Computed values

hydroxylated wurtzite ZnO(0001), with 5.6 bridging OH per nm², O atom (bonded to C, and to Zn of the surface; accepting an H bond from O) of intact adsorbed CO, coverage 0.92 per nm²
functional: r²SCAN+rVV10
remark: the slab has an unscreened polarization field; a bond of the surface opens
oxygen–carbon bond length: 1.26 Å
O–Zn bond length to the surface: 2.07 Å
H···acceptor distance of the hydrogen bond accepted from O: 2.06 Å
height above the topmost non-hydrogen atom of the adsorbate-free surface: 0.6 Å

amorphous indium gallium zinc oxide with an atomic ratio of In:Ga:Zn = 2:1:2, In atom (neighbours O at 2.07, 2.10 and 2.14 Å; nearest metal Zn at 3.24 Å; 1.65 Å from the defect) with the most spin in its sphere at an O vacancy with one H 3.3 Å away (charge 0; as H on metal; the missing O was bonded to 1 In, 1 Ga and 1 Zn; the metals nearest to the vacant site are In at 1.7 Å, Zn at 2.1 Å, In at 2.2 Å, Ga at 3.4 Å and In at 3.5 Å)
functional: LAK on r²SCAN geometries
remark: not checked against measurements; a learned potential made the glass; the isotropic part lacks core polarization; this form is never the stable one in HSE06
Fermi contact term for ¹¹⁵In: 4235 MHz
principal value of A(¹¹⁵In) with the smallest magnitude: 4131 MHz
intermediate-magnitude principal value of the ¹¹⁵In hyperfine tensor: 4136 MHz
¹¹⁵In HFCC (largest-magnitude principal component): 4438 MHz

(011̄2) surface of α-AlF₃ at its hexacoordinate site, reaction Al(CF3COO)3* → Al vacancy + Al(CF3COO)3(g) at a top Al atom (originally bonded to 6 F), periodic surface cell, 1.92 nm² in area
functional: HSE06-D3(BJ)//r²SCAN+rVV10
remark: not checked against measurements; a state may be metastable
etch product desorption energy: 5.03 eV

monoclinic HfO2 in P21/c, N on O's site next to interstitial Cu, charge +1, spin 1/2, on the O site with 3 Hf at a mean 2.08 Å, about C1 symmetry, nucleus: Hf with 6 O at 2.05 to 2.25 Å, 1 N at 2.10 Å and 1 Cu at 2.52 Å, 2.52 Å from the atom with the most spin
functional: DD-PBE0 on HSE06 geometries
∫(ρ↑ − ρ↓) dV over the atom's Voronoi cell: 0.001 electrons

Rh-doped stepped Ir(211) (one dopant atom on the Ir site 2.2 Å below the surface)
functional: RPBE on rescaled rev-vdW-DF2 geometries
remark: the same calculation in rev-vdW-DF2 missed its lab check on pure metals
E_f(Rh_Ir) with respect to solid Rh and Ir: -0.12 eV
solute segregation energy (zero at the corresponding site 4.6 Å deep, negative where this site is more stable): -0.05 eV

bare Cu2O(111), reaction TiCl4 → TiCl3* + Cl* (dissociative adsorption), 1.24 nm² cell
functional: r²SCAN+rVV10
remark: other bonds change too; so low a frequency is only rough
transition-state ν_imag (lower bound): 99 cm^-1

c-boron nitride, substitutional C on the B site adjacent to the N vacancy, charge +1, spin 1/2, about C3v symmetry, nucleus: B with 4 N at 1.55 to 1.59 Å, 2.54 Å from the atom with the most spin, mean of 6 alike
functional: DFT-HSE06
¹¹B nuclear quadrupole coupling eQV_zz/h: 0.45 MHz
η_EFG: 0.26
∫(ρ↑ − ρ↓) dV over the atom's Voronoi cell: 0.002 electrons
Np↑ − Np↓ in the atom's PAW sphere: 0.001 electrons

Cu2Al3 in P-3m1, free-standing 0.86 nm diameter [0001] nanowire, 20 atoms per repeat, as Al12Cu8
functional: PBEsol on rescaled r²SCAN geometries
remark: not checked against measurements
energy per atom relative to the bulk crystal at 0 K: 0.608 eV per atom
excess energy per unit nominal surface area at 0 K: 1.44 J m-2

Rh(100): H₂* → 2 H*
functional: rev-vdW-DF2
remark: not checked against measurements
reaction energy at infinite separation of the adsorbed species: -0.99 eV

Ni(CH₂CHCH₂)₂* → Ni(CH₂CHCH₂)(CH₂CHCH)* + H* elementary reaction on Si-terminated NiSi₂ ((111) facet) with an H precoverage of 7.8 per nm², slab area 1.15 × 10⁻¹⁴ cm² per cell
functional: rev-vdW-DF2
remark: this method missed its lab check on clean surfaces' barriers; the barrier may be too high, as the path starts above the reactants' lowest state; the layer rearranges into a higher form than its reference, and a lower one may exist
ETS relative to the gas-phase reactant: 0.15 eV
transition-state energy relative to that on the clean surface, both referenced to the gas phase: 1.70 eV

Cp(ads) + O(ads) → cyclo[CCHCHCHCH](ads) + OH(ads) on the Pt(111) surface
functional: rev-vdW-DF2
remark: not checked against measurements
reaction energy at infinite separation of the adsorbed species: 0.80 eV

non-crystalline In-Ga oxide of metal composition In:Ga = 1:5, O atom (bonded to 3 Ga; 3.66 Å from the defect) at interstitial H (charge -1; as a hydroxyl; nearest metals Ga at 2.6 Å, In at 2.7 Å, Ga at 2.8 Å, Ga at 3.1 Å and Ga at 3.2 Å)
functional: DFT-r2SCAN
remark: not checked against measurements; a learned potential made the glass; metals trap two of the electrons, and in HSE06 such forms are almost never as stable as charge +1; includes a lasting rearrangement of the glass; without the cell's charged background, about 0.2 eV higher per unit of positive charge; with the core hole its sign may differ
initial-state ΔBE(O 1s) vs. the O mean in the defect-free film: -0.02 eV
initial-state ΔBE(O 1s) vs. the same atom without the defect: 0.03 eV

3C-SiC in F-43m, Te on Si's site next to a vacancy of Si, in the lowest form on its migration path
functional: DFT-HSE06
remark: a rival form or path lies close; not checked against measurements
relaxation volume ΔV_rel of the +1 charge state, Fermi energy at the valence band edge: -2.1 Å³
relaxation volume in charge state +1 with the Fermi level at the conduction band minimum: -2.5 Å³

pristine Ru(0001), band of the skeletal bend at C bonded to O, two Ru and W (mixed with the skeletal bend at Ru bonded to C, O and 9 Ru; the 3rd highest in wavenumber of 3 such; one mode per cell) at the reacting site after the step W(CO)6 → W(CO)5* + CO*, computational cell 1.0 nm² in area
functional: r²SCAN+rVV10
remark: the product may have lower forms
relative contribution of the named vibration to the band: 22 %

a 3-atom Nb cluster on Mo(110), lowest flat-lying form
functional: r²SCAN+rVV10
minimum intra-cluster Nb-Nb bond length: 2.74 Å
shortest adsorbate–Mo(surface) distance: 2.50 Å
net atomic charge summed over the cluster, Bader method: 0.70 e
sum of the Hirshfeld spin moments of the cluster atoms: 0.0 μB
adhesion energy from a single-point free-cluster reference at the supported geometry (positive if bound): 14.09 eV

amorphous In-Ga oxide (In:Ga = 3:1), O atom (bonded to 4 In; 3.66 Å from the defect) at an O vacancy holding two H (charge +2; as one H on metal and a hydroxyl; the missing O was bonded to 3 In and 1 Ga; nearest metals In at 2.1 Å, Ga at 2.2 Å, In at 2.2 Å, In at 2.5 Å and In at 3.4 Å)
functional: LAK on r²SCAN geometries
remark: such values missed their lab check; a learned potential made the glass
electric quadrupole coupling constant C_Q of the O-17 nucleus: -1.95 MHz

Si dangling bond (backed by two O and one Si) with added F near the interface of SiO2 on Si(001) (model 2), d_int = 0.9 Å (in a-SiO₂, from interface #1)
functional: DFT-HSE06
remark: one site in one model; the defect moves or rebonds away from this site; the site was built around H, so may be tight; a lower structure may be missing; not checked against measurements
BE relative to gas-phase atomic F (EF − EV = 0 in Si, positive = favorable binding): 4.65 eV
dissociation energy to release a free F atom with the Fermi level at midgap of Si (positive if bound): 5.22 eV
fluorine binding energy referenced to the free atom for a Fermi level at the silicon conduction band edge (positive when bound): 5.78 eV

cubic dysprosium sesquioxide, K interstitial
functional: DFT-HSE06
remark: a lower state may be missing; the carriers may be the host's own; a further charge may be stable; this method missed its lab check
most positive thermodynamically stable charge state: 1 e
lowest charge state that is stable: 0.00 e

non-crystalline Ga-Zn oxide of metal composition Ga:Zn = 2:1, O atom (neighbours Ga at 1.84 Å (which has 4 O), Ga at 1.85 Å (4 O), Ga at 2.10 Å (4 O); 2.41 Å from the defect) at interstitial H (charge -1; as H on metal; nearest metals Ga at 1.6 Å, Zn at 1.8 Å, Ga at 2.9 Å, Ga at 3.2 Å and Zn at 3.2 Å)
functional: HSE06 on r²SCAN geometries
remark: such values missed their lab check; a learned potential made the glass; usually not the lowest form at this charge
electric quadrupole coupling constant C_Q of the O-17 nucleus: 6.46 MHz
quadrupolar asymmetry: 0.66

Pb2ZrTiO6 in R3m, Rh on Ti's site
functional: DFT-HSE06
remark: a charge may not be stable; a further charge may be stable
most positive thermodynamically stable charge state: 4 e

cubic elemental silicon (Si) in Fd3̄m, Ni substituting for Si at the vacancy-type Frank partial dislocation, Burgers vector 1/3⟨111⟩, line along ⟨110⟩, fault plane (111), core structure: 5/7 ring, with every atom fourfold, one defect per 15.4 Å of line
functional: DFT-r2SCAN
distance between nickel and its closest atom in the bulk, charge -1: 2.25 Å
Löwdin charge of Ni in the bulk, charge state -1: 0.61 e
Hirshfeld μ(Ni), bulk site, charge state -1: 1.00 μB

gaseous RuH2(PF3)4, name: dihydridotetrakis(trifluorophosphine)ruthenium
functional: binary-encounter-Bethe (BEB) theory on G0W0 levels//ωB97X-D3(BJ)
remark: not checked against measurements
electron-impact TICS at 12 eV: 0.471 Å²
electron-impact TICS at 15 eV: 1.90 Å²
electron-impact TICS at 20 eV: 5.74 Å²
electron-impact TICS at 30 eV: 14.7 Å²
electron-impact TICS at 50 eV: 24.1 Å²
electron-impact TICS at 70 eV: 27.8 Å²

bixbyite diindium trioxide, substitutional Tc on the In site, In site, CN = 6 (O), d_avg = 2.19 Å, M = 2 μB (q = +2), 3 μB (q = +1), metastable at q = +1
functional: DFT-r2SCAN
remark: this method missed its lab check
(2+/+) thermodynamic transition level above the valence band edge: 1.10 eV
(2+/+) thermodynamic transition level below the conduction band edge: 0.57 eV

the reaction MoBr* → Mo* + Br* on Si-terminated hexagonal MoSi2(10-11)
functional: RPBE//rev-vdW-DF2
remark: this method puts whole depositions too far uphill; the surface itself rearranges
reaction energy at infinite separation of the adsorbed species: 0.99 eV

monoclinic ZrO2 in P21/c, Cl on O's site next to interstitial O, charge -2, spin 1/2, on the O site with 3 Zr at a mean 2.09 Å, about C1 symmetry, nucleus: Zr with 7 O at 2.05 to 2.28 Å, 5.63 Å from the atom with the most spin
functional: PBEsol on HSE06 geometries
remark: hardly checked against measurements for such a metal; the orbital term is left out, and may be large; the isotropic part lacks core polarization
axial hyperfine parameter b of ⁹¹Zr (defined by A∥ = a + 2b): 0.40 MHz

amorphous indium gallium zinc oxide with an atomic ratio of In:Ga:Zn = 1:2:1, Ga atom (bonded to 4 O; 3.09 Å from the defect) at an O vacancy holding one H (charge +1; as H on metal; the missing O was bonded to 1 In, 1 Ga and 1 Zn; nearest metals Zn at 2.0 Å, Ga at 2.0 Å, In at 2.9 Å, Ga at 3.1 Å and Ga at 3.2 Å)
functional: DFT-r2SCAN
remark: not checked against measurements; a learned potential made the glass; without the cell's charged background, about 0.2 eV higher per unit of positive charge; with the core hole its sign may differ
initial-state ΔBE(Ga 1s) vs. the Ga mean in the defect-free film: -0.12 eV
initial-state ΔBE(Ga 1s) vs. the same atom without the defect: 0.06 eV

SiH₃SiH₂ on Mo₃Si(110) with Si termination and an Cl precoverage of 8.9 per nm², slab area 1.35 × 10⁻¹⁴ cm² per cell
functional: r²SCAN+rVV10//rev-vdW-DF2
remark: the same calculation in rev-vdW-DF2 missed its lab check on clean surfaces; the layer rearranges into a higher form than its reference, and a lower one may exist
formation energy relative to SiH₄(g) and H₂(g): 0.66 eV

H₃PO₄ attack on a Sn(OH)₃-OSn(OH)₃ cluster representing SnO₂ with Sn–O bond rupture in aqueous medium, 6 additional explicit water molecules, 1 M etchant, pathway in which the metal first binds the incoming group
functional: PBE0-D3(BJ)/SMD//B3LYP-D4
remark: this method missed its lab check; the metal has fewer neighbors than in many solids, so may react far more easily than its film; the metal may hold too few waters; ωB97M-V's barriers on metals are below measured ones; forms with a further bridge, which can be much lower, were left out
ΔG‡(25 °C, largest rise from reactants or any earlier minimum): 66.0 kJ/mol
log10(k_Eyring/s⁻¹) per bond at 25 °C with 1 mol/L etchant: 1.2

amorphous indium gallium zinc oxide with an atomic ratio of In:Ga:Zn = 1:4:1, O atom (neighbours Ga at 1.82 Å (which has 4 O), Ga at 1.85 Å (4 O)), defect-free quenched configuration #6, spectral broadening 1 eV, measured ZnO peak used as the energy calibration standard
functional: r²SCAN with half a core hole
remark: not checked against measurements; a learned potential made the glass
O K-edge σ_abs at peak 1 of 2: 1.24 Mb
σ_peak (O K-edge, 2nd of 2 peaks): 0.60 Mb

clean (110)-oriented In₀.₅Ga₀.₅As surface, O atom (bonded to H and C) of intact adsorbed HCOOH, areal coverage of 0.69 per square nanometer
functional: HSE06 ΔSCF on r²SCAN+rVV10 geometries
remark: its lab check passed, but had no case like this; the alloy is an ordered stand-in; less sure, as electrons probably drifted into a level that the hole pulls down
BE(O 1s) relative to E_vac of the surface prior to adsorption (single-line experimental calibration): 539.02 eV

Zn2SnO4 (P4122) with Ta on 12.5% of the Sn sites (1.5×10²¹ cm⁻³), periodic array of neutral dopants, at the undoped r2SCAN lattice, no spin-orbit coupling
functional: TASK on r²SCAN geometries
remark: the same calculation in HSE06 missed its lab check
Burstein–Moss shift of the undoped host at the same electron concentration in the rigid-band approximation: 1.284 eV
optical mass for the same number of electrons added to the frozen bands of the undoped host: 0.487 mₑ
bare plasma frequency ωp of the pristine host under rigid-band n-type doping to the same carrier density: 2.09 eV

α-cristobalite SiO2(101) with 4.9 single silanols per nm², reaction O-H* + Si2Cl6 + NH3 → O-Si(SiCl3)Cl2* + NH3·HCl (first ligand exchange; SiCl3 = trichlorosilyl), 1.63 nm² cell
functional: r²SCAN+rVV10
remark: the saddle covers only part of the step; so low a frequency is only rough
transition-state ν_imag (lower bound): 110 cm^-1